DFT results

We ran transition-state theory on rev-vdW-DF2//r2SCAN+rVV10 on tetrakis(dimethylamido)hafnium adsorbed on a full inhibitor layer of (dimethylamino)trimethylsilane (bound by SiMe3(NMe2) → SiC5H14N* + ½ H2; 2.0 per nm²) on Rh (111), bare (0.99 nm² cell) (remark: not checked against measurements; its electronic state is in doubt; r2SCAN+rVV10's magnetism here may be an artefact; with estimated vibrations) and found that its Arrhenius E$_a$ for molecular desorption at 250 °C is 0.75 eV, its log10 of the rate coefficient for molecular desorption in s⁻¹ at 150 °C is 10.1, its log10 of the rate coefficient for molecular desorption in s⁻¹ at 250 °C is 11.9 and its log10 of the rate coefficient for molecular desorption in s⁻¹ at 350 °C is 13.0.

When the reaction HfCp(NMe2)3 → C11H22HfN3* + H* (by C-H scission; HfCp(NMe2)3 = (cyclopentadienyl)tris(dimethylamido)hafnium) at a full inhibitor layer of aniline (bound by aniline → C6H6N* + ½ H2; 2.7 per nm²) on bare W(110) (1.48 nm² cell) is calculated with optB88-vdW//r2SCAN+rVV10 (remark: not checked against measurements), the energy of the transition state with respect to the separated reactants is 0.27 eV, the activation barrier relative to the adsorbed state is 1.39 eV and the ΔE‡ shift of the TS level by the inhibitor (inhibited − uninhibited, best site on each) is 2.79 eV.